Computed values

compound, theory, interface energy [J/m²]
Nb3Ga2 on ZnTe(110), DFT-r2SCAN, 1.27
AlN(000-1) covered by ZrCu₅, DFT-r2SCAN, 1.93
ScCu2Ga on 6H-SiC(000-1), DFT-r2SCAN, 0.93
VPd2 on AlN(0001), DFT-r2SCAN, 2.01
AlN(0001) covered by YIn, DFT-r2SCAN, 1.33
"Si(001) covered by YSi, with segregated C", DFT-r2SCAN, 1.07
TiPt8 on ZnS(001), DFT-r2SCAN, 1.09
O-terminated diamond(111) covered by Hf₃Rh₅, DFT-r2SCAN, -4.31
c-BN(110) covered by PtTe₂, DFT-r2SCAN, 2.99
diamond(111) covered by HfMo₂, DFT-r2SCAN, 2.92
diamond(001) covered by Cr₃Si, DFT-r2SCAN, 5.13
Zr5Ge3 on InP(110), DFT-r2SCAN, -0.18
HfAl3 on GaAs(001), DFT-r2SCAN, 0.88
ZrNi3 on CdZnTe2(110), DFT-r2SCAN, 0.94
TiCu on SiGe(001), DFT-r2SCAN, -0.24
"Si(110) covered by CoSi₂, with segregated Sn", DFT-r2SCAN, 1.18
Au3Cu on InGaAs2(110), DFT-r2SCAN, 0.57
ZnS(001) covered by PdCu₃, DFT-r2SCAN, 1.02
ErBi on Si(111), DFT-r2SCAN, 0.65
ErS on Si(111), DFT-r2SCAN, 0.56
H-terminated diamond(001) covered by ScIr₂, DFT-r2SCAN, 1.82
c-BN(110) covered by YPt₂, DFT-r2SCAN, 3.53
AlGaN₂(000-1) covered by Be, DFT-r2SCAN, -0.38
3C-SiC(001) covered by PdSn₃, DFT-r2SCAN, 1.26